## oxygen vacancy (V_O) close to the interface between amorphous ZrO2 and amorphous Al2O3, layer: amorphous ZrO2, distance from interface 2: 1.7 Å, bonded atoms: 1 Al + 2 Zr
TASK results
remark: one site in one model; the glass itself may hold the carrier; includes a wider rearrangement of the stack; the carrier is trapped on other atoms nearby; not converged with the cell's size; the same calculation in HSE06 missed its lab check
transition level above valence band of amorphous ZrO2 (+1/0): 4.53 eV